crystal & system & theory & remark & ¹¹⁵In Fermi contact hyperfine coupling [MHz] & weakest principal hyperfine coupling to the indium-115 nucleus [MHz] & principal value of A(¹¹⁵In) with the second-largest magnitude [MHz] & largest-magnitude eigenvalue of the In-115 hyperfine matrix [MHz] \\
\hline
reduced-density amorphous InGaZnO$_4$ (ρ = 4.75 g cm⁻³) & In atom (neighbours O at 2.08, 2.11, 2.27 and 2.39 Å; nearest metal Ga at 3.07 Å; 2.01 Å from the defect) with the most spin in its sphere at an O vacancy (charge +1; the missing O was bonded to 3 In and 1 Ga; nearest metals In at 2.0 Å, In at 2.3 Å, In at 2.5 Å, Ga at 2.7 Å and Zn at 3.5 Å) & r2SCAN & not checked against measurements; a learned potential made the glass; this method's Ga and In couplings were 30 to 70% too small in two measured radicals; the isotropic part lacks core polarization; this form is never the stable one in HSE06 & 3719 & 3644 & 3649 & 3865 \\